Simulation summary

At the r²SCAN level, the (100) surface of HfFeAl (No. 63) shows a work function φ of 4.3 eV. According to r²SCAN, Ni7MnS16 (No. 148) has a ρ of 4.31 g cm⁻³, an E_hull (compound itself excluded from the hull) of 17 meV per atom and an E_coh of 3.92 eV/atom. According to HSE06, Mg2ScSbO6 (R3) has a calculated minimum direct energy gap of 5.82 eV. According to r²SCAN, Ti5S2 (No. 15) has a net spin moment of 0.0 μB per atom. At the r2SCAN's bands fitted to HSE06's (with spin-orbit coupling) level, In2SbP (No. 122) (temperature: 300, bands: hse06, carriers: electrons, doping: 19) shows a band gap used in the calculation (HSE06 with spin-orbit coupling) of 0.60 eV. At the the study of doping limits (r2SCAN, against HSE06's band edges) level, InP shows an n-type doping limit below the conduction band minimum of -0.952 eV and an E_pin(p-type) − E_VBM of -0.42 eV. According to HSE06, Ca4Fe9O17 (No. 5) has a cell volume per atom of 12 Å3/atom. According to r2SCAN+rVV10, Dy3S2Cl5 (No. 62) has a bulk elastic modulus of 60 GPa. According to r²SCAN, Nb2W3 (No. 139) has a ρ of 14.70 g cm⁻³, an E_hull (compound itself excluded from the hull) of 6 meV per atom and a density of states at the Fermi level of 0.47 per eV per atom. At the r²SCAN level, FeRhSb4 (No. 2) shows a shear modulus G of 58 GPa and a tensile modulus of 139 GPa. At the r²SCAN level, the (010) surface of VO(AsO4) (No. 14) shows a surface energy of 0.1 J/m². According to r²SCAN, the (010) surface of Lu12Y11NbO26(O2)11 (No. 1) has a surface energy of 1.2 J/m².